First-principles data

crystal	space group	case	method	remark	result
ZnCd3Se2Te2	No. 25	neutral vacancy on the Te sublattice (next to 2 Cd and 2 Zn), 32-atom cell, from the pure elements	DFT-HSE06	-	formation energy 2.69 eV
Al3Ti	No. 139	Re on the Ti site (site 1 of 2), 12.5% Re	revTPSS	-	density of states within about 0.4 eV of the Fermi level 0.439 states/eV per atom
Ga8Te3Se4S	No. 1	-	HSE06+D3(BJ)	-	calculated widest gap near the Fermi level 1.364 eV; calculated gap between filled and empty levels 1.364 eV
Ir2Si(001) slab	No. 62	11.5 Å film	DFT-HSE06	doubtful: it includes the strain energy of another functional's geometry	surface energy 2.35 J/m2
H2CoO2	P-3m1	sheet, 2 layers	r2SCAN+rVV10	-	work function 1.84 eV
Ru2W2NbTa3	No. 25	neutral Ru-on-W antisite, 32-atom cell	DFT-r2SCAN	-	mean outward shift of the defect site's first shell of neighbours 0.002 Å; largest shift of a host atom 0.026 Å
Cd4CaSr3P6	No. 8	-	DFT-HSE06	-	formation energy -0.79 eV/atom
AlNi2Ti	No. 225	-	DFT-r2SCAN	-	volume 12.5 Å³/atom